formula & symmetry & system & theory & remark & result \\
\hline
H_O in a-InGaO (In:Ga = 2:1) & - & 4-site average, 4 In around the site & DFT-HSE06 & a learned potential made the glass; not checked against measurements; in r2SCAN it would probably ionise first at some sites & minimum barrier for a single hop converting M–H to hydroxyl, q = +1 1.24 eV \\
Ga vacancy near the interface of Al2O3 on GaN(0001) & - & depth 4.2 Å in GaN, interface 2 = N-polar (000$\bar{1}$) GaN meeting Al$_2$O$_3$, 4 N nearest neighbours & DFT-HSE06 & one site in one model; the defect moves or rebonds away from this site & total spin moment in charge state +4 1 μB; shortest N–N internuclear distance across the vacancy with defect charge q = +4 1.42 Å; Hirshfeld spin moment of the N atom carrying the most spin, charge state +4 0.42 μB \\
indium gallium zinc oxide (InGaZnO$_4$) & P2/m, no. 10 & (Hf$_{\mathrm{In}}$ + Mg$_{\mathrm{Zn}}$) complex, row-type Ga/Zn order, net charge +1, at the In position surrounded by 6 O between 2.17 and 2.23 Å away & DFT-r2SCAN & such values missed their lab check & initial-state O 1s core-level shift ΔE$_B$ with respect to the perfect crystal for the atom at 3.5 Å from the defect centre 0.68 eV; initial-state O 1s core-level shift ΔE$_B$ with respect to the perfect crystal for the atom at 3.8 Å from the defect centre 0.23 eV; initial-state O 1s core-level shift ΔE$_B$ with respect to the perfect crystal for the atom at 4.2 Å from the defect centre 0.74 eV; initial-state O 1s core-level shift ΔE$_B$ with respect to the perfect crystal for the atom at 4.3 Å from the defect centre 0.69 eV; initial-state O 1s core-level shift ΔE$_B$ with respect to the perfect crystal for the atom at 5.9 Å from the defect centre 0.54 eV \\
(N$_2$)_i in amorphous In–Ga–Zn–O (In:Ga:Zn = 1:4:1) & - & defect charge 0, in molecular form as N$_2$, without metal–nitrogen bonding & DFT-r2SCAN & a learned potential made the glass & d(N–N) 1.093 Å; highest harmonic wavenumber of the defect with the host atoms frozen 2414 cm-1; mean Bader charge on those nitrogen atoms -0.03 e \\
aqueous oxidation of the Si-Si bond of Si(OSiH3)(SiH3)2-SiH3 (a cluster model of silicon under its native oxide) by HO2⁻ & - & 3 additional explicit water molecules, 1 M etchant, stepwise oxidation & ωB97M-V/C-PCM//B3LYP-D4 & this method missed its lab check; rough, as its top isn't a saddle & overall free-energy barrier ΔG‡ (25 °C, largest climb from the reactants or any earlier minimum) 27.8 kJ mol⁻¹; log10 of the per-bond transition state theory rate in s⁻¹ at 25 °C in 1 M etchant 7.9 \\
cubic BAs & F-43m & Se on As's site, in the growth that favours it most, with chemical potentials relative to the elements of -0.24 eV for Se and 0 eV for As & r2SCAN with HSE06 band edges & not checked against measurements & formation energy E$_f$ of the defect with charge +1 for a Fermi level at the top of the valence band 0.70 eV; midgap formation energy 1.61 eV \\
aluminium (Al) & Fm$\bar{3}$m, no. 225 & interstitial hydrogen at an intrinsic stacking fault on the (111) plane, referenced to its energetically preferred bulk position & PBEsol on rescaled r2SCAN geometries (VASP) & not checked against measurements & E$_{seg}$ (1.9 Å from the fault midplane, coordinated by 3 Al) -0.059 eV; E$_{seg}$ (4.1 Å from the fault midplane, coordinated by 4 Al) -0.031 eV \\
RuAl(110) with 9.0 F per nm² on its terrace & - & etch step *AlF + *F → AlF2(g) (the Al is an adatom, and takes F from the terrace), 1.00 nm² cell & rev-vdW-DF2//r2SCAN+rVV10 & not checked against measurements; its electronic state is in doubt; r2SCAN+rVV10's magnetism here may be an artefact; the open-shell product is less sure & ΔE$_{rxn}$ including desorption of the products 2.37 eV; reaction energy of the product desorption step 2.63 eV \\
a-MoO$_3$ surface (4.1 OH nm⁻²) representing the native oxide of molybdenum & - & reaction OH* + BuSH → SBu* + H2O (BuSH = butanethiol), in-plane cell area 1.46 nm² & r2SCAN+rVV10 & not checked against measurements; one patch of a glass that a learned potential made & ΔE$_r$ for forming the adsorbed products from the non-interacting reactants -0.04 eV; ΔE, separated reactants → separated products 1.15 eV; reaction energy from the separated reactants to the separated products, with the surface annealed 0.98 eV; byproduct desorption energy, E$_{des}$ 1.19 eV \\
clean W(110) surface & - & reaction SiH3(nBu) → C4H11Si* + H* (by C-H scission; SiH3(nBu) = butylsilane), in-plane cell area 1.13 nm² & rev-vdW-DF2//r2SCAN+rVV10 & not checked against measurements & ΔE$_r$ for forming the adsorbed products from the non-interacting reactants -2.89 eV \\
CH$_2$C(O)O* → CH$_2$* + CO$_2$* on Cu(111) & - & - & harmonic transition-state theory on r2SCAN+rVV10//rev-vdW-DF2 & the same calculation in rev-vdW-DF2 missed its lab check on barriers & log10 of the rate constant of the forward reaction in s⁻¹ at 200 °C 1.6; log10 of the rate constant of the forward reaction in s⁻¹ at 300 °C 3.8; log10 of the rate constant of the forward reaction in s⁻¹ at 400 °C 5.4; lg(k$_{rev}$/s⁻¹) at 300 °C, site-normalised, unit coverages 7.2 \\
ion-pair channel e⁻ + Si(O)H(OH)(g) → Si(O)H⁺(g, rearranged) + OH⁻(g) + e⁻ & - & - & B2GP-PLYP-D3(BJ)//ωB97X-D3(BJ) & not checked against measurements & thermodynamic threshold (T = 0 K) 9.94 eV \\
(100)-oriented HfF$_4$ surface & - & reaction HfH* + F* + SiH4(g) → HfH2* + SiH3F(g) at a top Hf atom (originally bonded to 6 F), 1.52 nm² slab cell & ωB97M-V//r2SCAN+rVV10 & not checked against measurements & reaction energy of ligand uptake 0.92 eV \\
amorphous 5:1:6 indium-gallium-zinc oxide & - & In atom (with a share of the trapped electrons; neighbours O at 2.15, 2.18 and 2.18 Å; nearest metal In at 3.07 Å; 2.86 Å from the defect) at interstitial H (charge -1; as a hydroxyl; nearest metals Zn at 2.4 Å, Zn at 2.5 Å, In at 2.5 Å, Zn at 2.5 Å and In at 2.9 Å) & LAK ΔSCF on r2SCAN geometries & not checked against measurements; a learned potential made the glass; metals trap two of the electrons, and in HSE06 such forms are almost never as stable as charge +1; includes a lasting rearrangement of the glass; without the cell's charged background, about 0.2 eV higher per unit of positive charge & core-electron binding energy shift ΔCEBE of In 3d from the In mean in the defect-free film -0.41 eV \\
elementary step CH$_3$NC(CH$_3$)O* + O* → CH$_3$NC(CH$_2$)O* + OH* on Ru(10$\bar{1}$1) & - & - & RPBE//rev-vdW-DF2 & the barrier may be too low, as DFT didn't follow the whole path & ΔE‡ from the separately adsorbed reactants 1.30 eV \\
amorphous SiO$_2$ with 4.1 OH per 100 Å² of surface & - & trimethoxy(propyl)silane adsorbed, in-plane cell area 1.45 nm² & rev-vdW-DF2//r2SCAN+rVV10 & not checked against measurements; one patch of a glass that a learned potential made; the slab has a lower form & energy of molecular adsorption, with negative values meaning bound -1.36 eV \\
the gas-phase ion-pair formation e⁻ + MgHEt → MgEt⁺ + H⁻ + e⁻ & - & - & r2SCAN-D4//ωB97X-D3(BJ) & not checked against measurements & thermodynamic threshold (T = 0 K) 8.64 eV \\
gaseous Mo(CO)(PF3) & - & name: carbonyl(trifluorophosphine)molybdenum & ωB97M-V//ωB97X-D3(BJ) & not checked against measurements; a ground state's spin is unsure; spin-contaminated & vertical electron affinity (VEA) 1.12 eV \\
O vacancy near the (11$\bar{2}$0)-oriented 4H-SiC/SiO$_2$ interface & - & 2-coordinated site (all Si) in amorphous SiO$_2$, 4.9 Å away from interface 1 & TASK & one site in one model; a metastable level in HSE06; the same calculation in HSE06 missed its lab check & defect level (+1/0) above E$_V$ of 4H-SiC 0.02 eV \\
a-InZnO (In:Zn = 1:3) & - & O atom (bonded to 1 In and 2 Zn; to 2 In and 2 Zn without the defect; 2.72 Å from the defect) at interstitial H (charge -1; as a hydroxyl; nearest metals Zn at 2.4 Å, Zn at 2.4 Å, In at 2.5 Å, In at 2.6 Å and Zn at 3.4 Å) & DFT-r2SCAN & such values missed their lab check; a learned potential made the glass; it may ionize in a larger cell; metals trap two of the electrons, and in HSE06 such forms are almost never as stable as charge +1 & ¹⁷O C_Q -2.35 MHz; η$_Q$ 0.49 \\
SiH$_3$ neutral loss (Ge(SiH$_3$)$_2$⁻ → Ge(SiH$_3$)⁻, gas phase) & - & - & ωB97M-V//ωB97X-D3(BJ) & not checked against measurements & E$_{diss}$ at 0 K 2.86 eV \\
SiMe3Cl adsorbed on hydroxylated bixbyite In2O3(111), with 3.4 bridging OH per nm² & - & molecular adsorbate, areal density 0.56 nm⁻² & ωB97M-V//r2SCAN+rVV10 & not checked against measurements; at best metastable, as a reacted form is lower in r2SCAN+rVV10 & adsorption energy, negative when adsorption is favourable -0.70 eV \\
neutral hydrolysis of the Si–N bond in SiH$_3$-NHSiH$_3$ (a cluster model of H-rich nitride or polysilazane) in aqueous solution & - & associative reaction in pure water with 3 more waters included explicitly & r2SCAN-D4/SMD//B3LYP-D4 & this method missed its lab check & free energy of the pre-reaction complex with respect to the isolated reactants at 25 °C 19.0 kJ mol⁻¹; Gibbs energy change at 25 °C on going from the separated reactants to transition state 1 (Si-O formation accompanied by 4 H transfers) 82.3 kJ mol⁻¹; G$_{rel}$ of the 1st intermediate (adduct, T = 25 °C, referenced to separated reactants) 8.5 kJ mol⁻¹; ΔG of TS2 vs. separated reactants (Si–O formation, 25 °C) 86.3 kJ mol⁻¹; ΔG(IM2) relative to isolated reactants (adduct, T = 25 °C) 67.3 kJ mol⁻¹; Gibbs free energy of the product complex relative to the separated reactants at 25 °C -11.4 kJ mol⁻¹ \\
Si$_{0.5}$Ge$_{0.5}$(100)-(2×1) slab with every dimer atom bonded to a single H & - & etch step F2(g) → F (on a further Si) + F (on its neighbour Ge and the site's own Ge), with the surface's Ge-Ge (the named bond) parted (the first reaction of F2 near the Ge-Ge back bond of (*Ge)2(*SiH)GeH), 1.22 nm² slab cell & ωB97M-V//r2SCAN+rVV10 & not checked against measurements; one random arrangement of the alloy & reaction energy from the separated reactants to the product -5.20 eV \\